NiTeO4 [P21/c], neutral Ni vacancy / r²SCAN+U / net moment change per monovacancy (ΔM$_{vac}$): 0.00 μB
Cd$_{5}$OS$_{4}$ [I-4], neutral cadmium vacancy defect / r²SCAN+rVV10 / net moment change per monovacancy (ΔM$_{vac}$): 0.00 μB
HfZr$_{2}$Al$_{4}$C$_{6}$ [R-3m], neutral carbon vacancy defect / r2SCAN meta-GGA / net moment change per monovacancy (ΔM$_{vac}$): 0.00 μB
K$_{2}$NiP$_{2}$ [Cmcm], neutral nickel vacancy defect / r2SCAN meta-GGA / net moment change per monovacancy (ΔM$_{vac}$): 0.00 μB
Y$_{2}$ZrO$_{5}$ [Pnma], neutral oxygen vacancy defect / r2SCAN meta-GGA / net moment change per monovacancy (ΔM$_{vac}$): 0.00 μB
ilmenite-type LiNbO3 [R-3], neutral Nb vacancy / r2SCAN meta-GGA / net moment change per monovacancy (ΔM$_{vac}$): 1 μB
CuCd$_{2}$GaSe$_{4}$ [Pmn2$_{1}$], neutral copper vacancy defect / r2SCAN meta-GGA / net moment change per monovacancy (ΔM$_{vac}$): 0.00 μB
Ba$_{2}$GaGeN [P2$_{1}$/m], neutral nitrogen vacancy defect / r2SCAN meta-GGA / net moment change per monovacancy (ΔM$_{vac}$): 0.00 μB
CaCe$_{2}$PN$_{5}$ [I4/mcm], neutral calcium vacancy defect / r2SCAN meta-GGA / net moment change per monovacancy (ΔM$_{vac}$): 0.00 μB
InGa$_{7}$N$_{8}$ [Cm], neutral nitrogen vacancy defect / r2SCAN meta-GGA (remark: unsure) / net moment change per monovacancy (ΔM$_{vac}$): 0.00 μB
Ag$_{4}$Sn$_{3}$Se$_{8}$ [P4$_{1}$32], neutral silver vacancy defect / r²SCAN+rVV10 / net moment change per monovacancy (ΔM$_{vac}$): 0.00 μB
CuMgInTe$_{3}$ [Cm], neutral tellurium vacancy defect / HSE06 hybrid DFT / net moment change per monovacancy (ΔM$_{vac}$): 0.00 μB
Sc$_{4}$Pd$_{3}$Cu [P4/mmm], neutral scandium vacancy defect / r2SCAN meta-GGA / net moment change per monovacancy (ΔM$_{vac}$): 0.00 μB
Ti7VN8 [Fm-3m], neutral N vacancy / r2SCAN meta-GGA / net moment change per monovacancy (ΔM$_{vac}$): -0.52 μB
BiCuOS [P4/nmm], neutral bismuth vacancy defect / r²SCAN+rVV10 (remark: unsure) / net moment change per monovacancy (ΔM$_{vac}$): 0.00 μB
CaMo$_{16}$O$_{44}$ [R-3], neutral oxygen vacancy defect / r2SCAN meta-GGA / net moment change per monovacancy (ΔM$_{vac}$): -1.91 μB
MgCdZnMnTi$_{4}$O$_{12}$ [P1], neutral titanium vacancy defect / r²SCAN+U / net moment change per monovacancy (ΔM$_{vac}$): 0.00 μB
inverse spinel NiFe$_{2}$O$_{4}$ [Imma], neutral oxygen vacancy defect / r²SCAN+U / net moment change per monovacancy (ΔM$_{vac}$): 0.00 μB
Y$_{2}$IrO$_{6}$ [P2$_{1}$2$_{1}$2$_{1}$], neutral oxygen vacancy defect / r2SCAN meta-GGA / net moment change per monovacancy (ΔM$_{vac}$): 0.08 μB
ScIn(AsO$_{4}$)$_{2}$ [C2/m], neutral oxygen vacancy defect / HSE06 hybrid DFT / net moment change per monovacancy (ΔM$_{vac}$): 0.00 μB
C16 Zr$_{2}$Ni [I4/mcm], neutral nickel vacancy defect / r2SCAN meta-GGA / net moment change per monovacancy (ΔM$_{vac}$): 0.00 μB
Pd$_{8}$In$_{2}$S [P4/mmm], neutral sulfur vacancy defect / r2SCAN meta-GGA / net moment change per monovacancy (ΔM$_{vac}$): 0.00 μB
KPt$_{2}$Se$_{3}$ [P-3m1], neutral selenium vacancy defect / r²SCAN+rVV10 / net moment change per monovacancy (ΔM$_{vac}$): 0.00 μB
LiRuGe$_{4}$ [I4/mcm], neutral ruthenium vacancy defect / r2SCAN meta-GGA / net moment change per monovacancy (ΔM$_{vac}$): 0.00 μB
Ag2CdSiTe3Se [Cm], neutral Ag vacancy / r²SCAN+rVV10 / net moment change per monovacancy (ΔM$_{vac}$): 0.00 μB
Zn2InGaO5 [P63/mmc], neutral O vacancy / r2SCAN meta-GGA / net moment change per monovacancy (ΔM$_{vac}$): 0.00 μB
YMoO$_{3}$ [Pnma], neutral oxygen vacancy defect / r2SCAN meta-GGA / net moment change per monovacancy (ΔM$_{vac}$): 0.00 μB
Hf2TlN [P63/mmc], neutral N vacancy / r2SCAN meta-GGA / net moment change per monovacancy (ΔM$_{vac}$): 0.00 μB
MgZn7O8 [Cm], neutral O vacancy / r2SCAN meta-GGA / net moment change per monovacancy (ΔM$_{vac}$): 0.00 μB
KAg$_{2}$PS$_{4}$ [I-42m], neutral silver vacancy defect / r2SCAN meta-GGA / net moment change per monovacancy (ΔM$_{vac}$): 0.00 μB
La$_{4}$B$_{6}$O$_{15}$ [C2/c], neutral oxygen vacancy defect / r2SCAN meta-GGA / net moment change per monovacancy (ΔM$_{vac}$): 0.00 μB
LaBiSe$_{3}$ [Pnma], neutral selenium vacancy defect / r²SCAN+rVV10 / net moment change per monovacancy (ΔM$_{vac}$): 0.00 μB